crystal & space group & case & functional & result \\
\hline
Rh₆VNb & P6̄m2 & - & MACE-MPA-0 (machine-learned potential) & elastic constant C44 80.24 GPa; Poisson's ratio (Hill) 0.313; isotropic aggregate VP 6.033 km/s; aggregate shear-wave velocity VS 3.148 km/s; θD from elastic constants 431.2 K \\
CuCo₉WTi & R3m & - & SevenNet-0 (machine-learned potential) & elastic constant C44 54.90 GPa; Poisson's ratio (Hill) 0.366; isotropic aggregate VP 5.386 km/s; aggregate shear-wave velocity VS 2.479 km/s; θD from elastic constants 366.6 K \\
Zn₃Au₄Mn & I4/mmm & - & MACE-MPA-0 (machine-learned potential) & elastic constant C44 46.07 GPa; Poisson's ratio (Hill) 0.422; isotropic aggregate VP 3.292 km/s; aggregate shear-wave velocity VS 1.208 km/s; θD from elastic constants 161.0 K \\
Al₂ZnGeO₆ & P3̄m1 & on the lattice of ZnGa2GeO6 & SevenNet-l3i5+D3(BJ) (machine-learned potential) & elastic constant C44 26.30 GPa; Poisson's ratio (Hill) 0.229; isotropic aggregate VP 5.438 km/s; aggregate shear-wave velocity VS 3.225 km/s; θD from elastic constants 472.8 K \\
CoNi₂Si & F4̄3m & - & HSE & elastic constant C44 116.8 GPa; Poisson's ratio (Hill) 0.389 \\
In₂ZnRh₄Fe & P4/mmm & - & GGA-PBEsol & elastic constant C44 95.76 GPa; Poisson's ratio (Hill) 0.330; isotropic aggregate VP 5.200 km/s; aggregate shear-wave velocity VS 2.619 km/s; θD from elastic constants 357.2 K \\
GaIr₂Fe₄Ge & P4̄m2 & - & PET-OMat-S (machine-learned potential) & elastic constant C44 94.66 GPa; Poisson's ratio (Hill) 0.349; isotropic aggregate VP 4.581 km/s; aggregate shear-wave velocity VS 2.204 km/s; θD from elastic constants 313.0 K \\
Pb₄STe₃ & R3m & - & MACE-MPA-0 (machine-learned potential) & elastic constant C44 21.40 GPa; Poisson's ratio (Hill) 0.262; isotropic aggregate VP 2.473 km/s; aggregate shear-wave velocity VS 1.405 km/s; θD from elastic constants 142.1 K \\